Calculations on Li₂Si₂O₅ (Ccc2, no. 37) with r2SCAN yield a one-dimensional rms displacement of Li atoms at 0 K of 0.080 angstrom, a one-dimensional rms displacement of Si atoms at 0 K of 0.041 angstrom and a one-dimensional rms displacement of O atoms at 0 K of 0.058 angstrom. With r2SCAN+rVV10, we obtain for TaSe₃ (P2₁/m, no. 11) a one-dimensional rms displacement of Ta atoms at 0 K of 0.030 angstrom and a one-dimensional rms displacement of Se atoms at 0 K of 0.039 angstrom. With r2SCAN+U, we obtain for Sr₂InMoO₆ (P2₁/c, no. 14) a one-dimensional rms displacement of Sr atoms at 0 K of 0.041 angstrom, a one-dimensional rms displacement of In atoms at 0 K of 0.031 angstrom, a one-dimensional rms displacement of Mo atoms at 0 K of 0.030 angstrom and a one-dimensional rms displacement of O atoms at 0 K of 0.060 angstrom. Calculations on AlNbO4 (C2/m) with r2SCAN yield a one-dimensional rms displacement of Al atoms at 0 K of 0.044 angstrom, a one-dimensional rms displacement of Nb atoms at 0 K of 0.031 angstrom and a one-dimensional rms displacement of O atoms at 0 K of 0.054 angstrom. With r2SCAN, we obtain for ZrSi₂ (Pnma, no. 62) a one-dimensional rms displacement of Zr atoms at 0 K of 0.033 angstrom and a one-dimensional rms displacement of Si atoms at 0 K of 0.048 angstrom. With r2SCAN, we obtain for Cr23C6-type Ni₂₀Al₃B₆ a one-dimensional rms displacement of Ni atoms at 0 K of 0.038 angstrom, a one-dimensional rms displacement of Al atoms at 0 K of 0.052 angstrom and a one-dimensional rms displacement of B atoms at 0 K of 0.057 angstrom. With r2SCAN, we obtain for half-Heusler MnCuSb a one-dimensional rms displacement of Mn atoms at 0 K of 0.051 angstrom, a one-dimensional rms displacement of Cu atoms at 0 K of 0.045 angstrom and a one-dimensional rms displacement of Sb atoms at 0 K of 0.036 angstrom. With r2SCAN, we obtain for La₂OS₂ (Pnma, no. 62) a one-dimensional rms displacement of La atoms at 0 K of 0.036 angstrom, a one-dimensional rms displacement of O atoms at 0 K of 0.058 angstrom and a one-dimensional rms displacement of S atoms at 0 K of 0.054 angstrom.